Calculated properties

gaseous Hf(MeCp)(NMe2), name: (dimethylamido)(methylcyclopentadienyl)hafnium by B2GP-PLYP-D3(BJ)//ωB97X-D3(BJ) (remark: not checked against measurements; a ground state's spin is unsure) => vertical ionisation energy (VIE) 5.87 eV, IP_ad (cation rearranges during geometry optimization) 5.28 eV